Simulation summary

ωB97M-V//ωB97X-D3(BJ) gives the gas-phase dissociation RhCp(CO)(N2) → RhCp(CO) + N2 (remark: not checked against measurements; a ground state's spin is unsure) a BDE at 0 K of 0.94 eV.

CCSD(T)//ωB97X-D3(BJ) gives Cr(PF3)(g) dissociating to Cr(g) and PF3(g) (remark: not checked against measurements) a BDE at 0 K of 0.04 eV.

PBE0-D3(BJ)//ωB97X-D3(BJ) gives the gas-phase dissociation ZnEt2(NHMe2) → ZnEt2 + HNMe2 (remark: not checked against measurements) a BDE at 0 K of 0.43 eV.

CCSD(T)//ωB97X-D3(BJ) predicts that the dissociation of gaseous Ge(OH)3 into Ge(OH)2 and OH (remark: not checked against measurements) has a BDE at 0 K of 2.08 eV.

ωB97M-V//ωB97X-D3(BJ) gives the dissociation of gaseous V(OH)2 into V(OH) and OH (remark: not checked against measurements) a BDE at 0 K of 5.14 eV.

CCSD(T)//ωB97X-D3(BJ) predicts that the gas-phase dissociation BHF2 → BF2 + H (remark: not checked against measurements) has a BDE at 0 K of 4.64 eV.

r2SCAN-D4//ωB97X-D3(BJ) gives the gas-phase dissociation ZnMe(OMe) → ZnMe + OCH3 (remark: not checked against measurements) a BDE at 0 K of 3.51 eV.

ωB97M-V//ωB97X-D3(BJ) gives the gas-phase dissociation Mg(NMe2) → Mg + NMe2 (remark: not checked against measurements) a BDE at 0 K of 1.03 eV.

ωB97M-V//ωB97X-D3(BJ) predicts that SOBr2 → SBr2 + O (gas phase) (remark: not checked against measurements) has a BDE at 0 K of 4.13 eV.

r2SCAN-D4//ωB97X-D3(BJ) predicts that the gas-phase dissociation Ti(NMe2)2 → Ti(NMe2) + NMe2 (remark: not checked against measurements; a ground state's spin is unsure) has a BDE at 0 K of 3.48 eV.

PBE0-D3(BJ)//ωB97X-D3(BJ) predicts that the gas-phase dissociation GaMe2(NEt2) → GaMe(NEt2) + CH3 (remark: not checked against measurements) has a BDE at 0 K of 3.18 eV.

B2GP-PLYP-D3(BJ)//ωB97X-D3(BJ) predicts that the gas-phase dissociation n-C4F9 → n-C3F7 + CF2 (parent molecule: nonafluorobutyl radical) (remark: not checked against measurements) has a BDE at 0 K of 2.22 eV.